Computed values

When a (010)-oriented ZnBi₂O₄ surface (C2/m) (3.4 Å slab) is calculated with HSE06, the ionization energy is 6.5 eV.

We ran MACE-MPA-0 (machine-learned potential) on a neutral Ga vacancy (site 1 of 3) in Ga3AlP3Sb (Pmm2) (32-atom cell, from the pure elements) and found that its ΔEf is 1.6 eV.

When Ba₂AuCu (Fm3̄m) is calculated with r²SCAN, the unit-cell parameter a is 7.903 Å, the calculated density is 7.201 g cm⁻³, the average nearest-neighbor distance ⟨dNN⟩ is 3.422 Å and the shortest interatomic distance d_min is 3.422 Å.

We ran HSE06 on chalcopyrite copper gallium diselenide and found that its calculated largest Eg near the Fermi energy is 1.448 eV and its calculated HOMO-LUMO energy gap ΔEHL is 1.448 eV. In experiments on CuGaSe2 (I-42d), the band gap is 1.7 eV (chalcopyrite, 298 K).